formula & case & theory & remark & 298 K enthalpy referenced to the isolated reactants [kJ mol⁻¹] \\
\hline
pre-reactive complex for gas-phase ligand exchange between CuCl and GeH$_{4}$ to form CuH and GeH$_{3}$Cl & multiplicity: singlet & r2SCAN-D4//ωB97X-D3(BJ) & not checked against measurements & -118.6 \\
an intermediate of the gas-phase ligand exchange Nb(CH3)Cl4 + Al(CH3)3 → Nb(CH3)2Cl3 + Al(CH3)2Cl & singlet, with both the old and the new bonds & ωB97M-V//ωB97X-D3(BJ) & not checked against measurements & -52.8 \\
precursor complex for the gas-phase Al(CH$_{3}$)$_{2}$Cl + GeH$_{2}$ → Al(GeH$_{2}$CH$_{3}$)(CH$_{3}$)Cl insertion & multiplicity: singlet & PW6B95-D3(BJ)//ωB97X-D3(BJ) & not checked against measurements & -114.8 \\
pre-reactive complex for gas-phase ligand exchange between PtF$_{6}$ and SiH$_{2}$Cl$_{2}$ to form PtHF$_{5}$ and SiHCl$_{2}$F & triplet state & ωB97M-V//ωB97X-D3(BJ) & not checked against measurements; strong spin-orbit coupling is left out & -6.7 \\